Task: estimate the PBEsol result for Cr1 Mn2 Rh12 W1 (I4/mmm).
Answer: net moment 0.42 μB/atom

Q: What does HSE06+D3(BJ) give for S1 Se1 Sn1 (P3m1)?
A: The theoretical smallest direct gap is 1.680 eV.